{"compound": "gas-phase ligand-exchange reaction Sb(N(CH3)2)3 + AlH3 → SbH(N(CH3)2)2 + AlH2(N(CH3)2)", "method": "PW6B95-D3(BJ)//ωB97X-D3(BJ)", "remark": "not checked against measurements", "Δ_rH(298 K) [kJ/mol]": -84.3}
{"compound": "the gas-phase ligand exchange Ir(CH2CHCHCH2)Cp + AlCl3 → Ir(CH2CHCHCH2)Cl + AlCpCl2", "method": "PW6B95-D3(BJ)//ωB97X-D3(BJ)", "remark": "not checked against measurements", "Δ_rH(298 K) [kJ/mol]": 149.7}